DFT results

We ran rev-vdW-DF2 on r2SCAN+rVV10 geometries on one H2 molecule in amorphous SiOₓ with x = 1.5 (modelled as Si44O66) (at one cell's lowest site, centred 3.05 Å from the nearest atom of the undisturbed glass, closest contact H to O 2.89 Å) (remark: not checked against measurements; the glass is a bond-switching model) and found that its solution energy (from the free gas, negative if bound) is -0.14 eV. When the reaction Ta(NH)Br2* → TaBr2* + NH* on N-terminated ε-TaN(10-11) is calculated with RPBE//rev-vdW-DF2 (remark: this method puts whole depositions too far uphill), the reaction energy (each species adsorbed separately) is 0.48 eV. When the reaction CO₂(a) → CO(a) + O(a) on δ-Ni₂Si(100), Ni termination, b < a < c axis convention is calculated with rev-vdW-DF2 (remark: this method missed its lab check), the activation barrier from the adsorbed reactant is 0.53 eV and the energy of the transition state relative to the gas-phase reactant is 0.11 eV. When the reaction Zn-O + HF → Zn-F + H-O of one molecule with one Zn-O bond in amorphous InGaZnO4 (mean over 3 typical bonds) is calculated with PBE0-D3(BJ) on r2SCAN+rVV10 geometries (remark: the same calculation in r2SCAN+rVV10 missed its lab check on reaction energies; a learned potential made the glass; the search is unsure in glasses with a metal; many such bonds gave no path; at some sites the attacked bond doesn't fully break; at some sites it includes a lasting rearrangement of the glass), the reaction energy (from the free gas and the empty glass, negative if favourable) is 0.02 eV. When the Fe–Rb pair (neutral atoms, isolated) (zero of energy at infinitely separated atoms, lowest electronic state obtained) is calculated with scalar-relativistic LDA (remark: not checked against measurements), the interaction energy (0.25 Å apart) is 9872.7 eV, the interaction energy (0.3 Å apart) is 6536.5 eV, the interaction energy (0.35 Å apart) is 4353.2 eV, the interaction energy (0.4 Å apart) is 2985.4 eV, the interaction energy (0.45 Å apart) is 2130.8 eV and the interaction energy (0.5 Å apart) is 1563.2 eV. We ran HSE06 on an Al–vacancy defect pair (Al_{Zr}–V_{O}) in ordered Hf₀.₅Zr₀.₅O₂ (Pc) (polar orthorhombic phase, Hf and Zr in alternate (001) planes, charge +2, spin 1/2, on the O site with 2 Hf and 2 Zr at a mean 2.19 Å, about C1 symmetry, nucleus: Hf with 7 O at 2.02 to 2.34 Å, 2.34 Å from the atom with the most spin) (remark: the isotropic part lacks core polarization) and found that its isotropic ¹⁷⁷Hf hyperfine coupling a is -7.73 MHz and its axial ¹⁷⁷Hf hyperfine coupling b (A∥ = a + 2b) is 0.24 MHz. We ran B2GP-PLYP-D3(BJ)//ωB97X-D3(BJ) on the gas-phase dissociative electron attachment e⁻ + SeCl(OEt) → Se(OEt) + Cl⁻ (remark: not checked against measurements) and found that its thermochemical threshold energy at 0 K is -0.93 eV. When gaseous MoCl(OEt) (name: chloro(ethoxo)molybdenum) is calculated with ωB97M-V//ωB97X-D3(BJ), the Mo 4d share of the orbital emptied by vertical ionization is 52 %, the Mo 5s share of the orbital emptied by vertical ionization is 22 %, the O 2p share of the orbital emptied by vertical ionization is 14 %, the Cl 3p share of the orbital emptied by vertical ionization is 6 %, the share of the orbital emptied by vertical ionization that lies outside the free atoms' occupied shells is 5 % and the root-mean-square radius of the orbital emptied by vertical ionization is 1.6 Å. When an As atom occupying a Ga lattice site (As_{Ga}) in corundum-type Ga₂O₃ is calculated with DD-RSH-CAM (remark: a further charge may be stable), the highest stable charge is 2 e and the lowest stable charge is 0.00 e. We ran PBEsol ΔSCF on r2SCAN+rVV10 geometries on a Ga atom (in CH3Ga; bonded to C, and to 3 Ir of the surface) of reacted GaMe3 (split into CH3Ga (on Ir) and 2 × CH3 (on Ir)) on Ir(111)-(2×2) with 0.25 ML of O in fcc sites (at a coverage of 0.98/nm²) (remark: not checked against measurements; other products may be lower) and found that its core-level Ga 2p3/2 binding-energy shift (relative to Ga bonded to 3 C in gaseous GaMe3, after adding the adsorbate-free surface's work function) is -0.94 eV. We ran RPBE//rev-vdW-DF2 on the reaction Ti(CH3CH(CH3)O)4* → Ti(CH3CH(CH3)O)3* + CH3CH(CH3)O* on N/Ti-terminated TiN(100) and found that its activation barrier from the adsorbed reactant is 1.29 eV and its energy of the transition state relative to the gas-phase reactant is 0.96 eV. When layered hexagonal Al₀.₆₇Sc₀.₃₃N, held flat, with Ti substituted on 6.25% of cation sites and 2.08% of cation sites left vacant for charge compensation (fully relaxed Al₂₈Sc₁₆Ti₃N₄₈ supercell, one special quasi-random structure) is calculated with LDA (remark: not checked against measurements), the lattice constant a is 3.423 Å and the lattice constant c is 4.234 Å. We ran PBE0-D3(BJ) on gaseous WO(OtBu)4 and found that its shortest W-O distance (centre to ligand) is 1.691 Å, its longest W-O distance (centre to ligand) is 1.892 Å, its intrinsic atomic orbital charge on the central W is 1.99 e and its Bader charge on the central W is 3.11 e. We ran RPBE//rev-vdW-DF2 on BH₃ on Ni(111) (remark: the same calculation in rev-vdW-DF2 missed its lab check on binding energies) and found that its harmonic free energy of adsorption at 10 Pa (200 °C) is -0.47 eV, its harmonic free energy of adsorption at 10 Pa (300 °C) is -0.22 eV and its harmonic free energy of adsorption at 10 Pa (400 °C) is 0.02 eV. We ran r2SCAN on Ni at the Σ5 (210)[001] symmetric tilt grain boundary in fcc Rh (substituting for Rh, 6.19 solute atoms per nm²) (remark: the solute changed the boundary's structure) and found that its shortest Ni-Rh distance is 2.38 Å, its Bader charge of the Ni solute is 0.15 e and its expansion normal to the boundary, relative to the clean one is -0.33 Å. We ran harmonic transition-state theory on optB88-vdW//rev-vdW-DF2 on the dissociation step *CH₃C(C)CHC(CH₃)CO → *CH₃C(C)CHCCH₃ + *CO on the (0001) facet of Ru (remark: the same calculation in rev-vdW-DF2 missed its lab check on barriers) and found that its log10 of the forward rate constant in s⁻¹ (200 °C) is 3.2, its log10 of the forward rate constant in s⁻¹ (300 °C) is 5.0, its log10 of the forward rate constant in s⁻¹ (400 °C) is 6.3 and its log10 of the backward rate constant in s⁻¹ (300 °C, per site at unit coverages) is 1.2. We ran rev-vdW-DF2//r2SCAN+rVV10 on the reaction O-H* + Ru(EtCp)2 → O-Ru(EtCp)* + EtCpH (Ru(EtCp)2 = bis(ethylcyclopentadienyl)ruthenium) at a full inhibitor layer of 3-hexyne (bound by hexyne + H* → C6H11*; 2.7 per nm²), less one molecule per cell, on a-TiO₂ slab with 4.1 surface OH per nm² (in-plane cell area 1.46 nm²) (remark: not checked against measurements; one patch of a glass that a learned potential made; the separated products may be too high) and found that its reaction energy (from the separated reactants to the separated products) is 1.48 eV. We ran PBEsol on perovskite CaTiO3 with 1 La for Ca and 1 Al for Ti in 8 formula units (one quasi-random cell, stress-free, space group P1, pseudocubic axes a ≤ b ≤ c) (remark: not checked against measurements; includes local shifts around the defects) and found that its mean polar displacement of Ti along a is 0.002 Å, its mean polar displacement of Ti along b is 0.009 Å and its mean polar displacement of Ti along c is 0.021 Å. When interstitial Cl (Clᵢ) in h-BN is calculated with r2SCAN+rVV10, the distance from the Cl atom to its nearest neighbour, N (charge +1) is 2.08 Å, the distance from the Cl atom to its nearest neighbour, B (charge 0) is 2.21 Å and the distance from the Cl atom to its nearest neighbour, B (charge -1) is 1.90 Å. We ran HISS on a Te atom occupying an O lattice site (Te_{O}) in m-HfO₂ (oxygen site having 4 hafnium neighbours, mean distance 2.20 Å, excess of spin-up over spin-down worth 0 μB at charge +6 and 1 μB at charge +5) (remark: it has rearranged away from the named sites; one charge is never the lowest (negative U); an unsure charge correction) and found that its mass-weighted displacement ΔQ between the charge states (+6/+5) is 6.84 amu^½ Å and its largest displacement of an atom between the charge states (+6/+5) is 1.06 Å. We ran scalar-relativistic ωB97M-V on the Br–Ta pair (neutral atoms, isolated) (lowest state found, impact parameter b = 0, vs. Ecm) (remark: not checked against measurements; lacks spin-orbit coupling, which matters here) and found that its distance of closest approach (at 1 eV) is 1.860 Å, its distance of closest approach (at 3 eV) is 1.792 Å, its distance of closest approach (at 10 eV) is 1.642 Å, its distance of closest approach (at 30 eV) is 1.436 Å and its distance of closest approach (at 100 eV) is 1.167 Å. We ran ωB97M-V//r2SCAN+rVV10 on AlCl3 adsorbed on fluorinated hexagonal La2O3(0001), with 15.0 F per nm² (molecularly adsorbed at 0.83 per nm²) (remark: not checked against measurements; one of several forms of this termination; counts from the monomer, though the vapour can be largely dimers; the surface is metastable, as it has a lower form; a bond of the surface opens) and found that its adsorption energy (negative if bound) is -2.49 eV. We ran r2SCAN+rVV10 on the reaction AsH3(g) → AsH2* + H* (dissociative adsorption) at two neighbouring rebonded atoms at a step's foot (bare Si and bare Si) on clean Si(001)-(2×1) with rebonded SB steps (in-plane supercell area 4.73 nm²) (remark: a structure isn't fully relaxed; the steps were kept buckled, though a level form with spins is lower in some methods) and found that its zero-point correction to the reaction energy (from the separated reactants to the product) is 0.07 eV. When I₂La₂P (P3̄m1) (r²SCAN geometry) is calculated with r2SCAN (remark: without dispersion, so weakly bound layers or chains may lie too far apart), the mean Fermi velocity is 5.19 ×10⁵ m/s.